DFT results

Within RPBE, Ge diffusion along the coincidence interface of Cu(111) with Ta-terminated WC-type TaN(0001) (matched at 4:3 surface cells, rotated by 30°, TaN strained by -0.6% and -0.6%) (remark: the same calculation in r2SCAN missed its lab check; an idealized interface) is found to have a migration barrier of the pair of substitutional Ge and a vacancy on Cu sites (along [-101]) of 0.50 eV and a migration barrier of the pair of substitutional Ge and a vacancy on Cu sites (along [1-21]) of 0.50 eV.

Within r2SCAN, Ge diffusion along the Σ11 [1-10] symmetric tilt boundary with a (113) boundary plane in fcc Cu (remark: this method missed its lab check) is found to have a migration barrier of the pair of substitutional Ge and a vacancy on Cu sites (along [1-10]) of 0.43 eV and a migration barrier of the pair of substitutional Ge and a vacancy on Cu sites (along [33-2]) of 0.88 eV.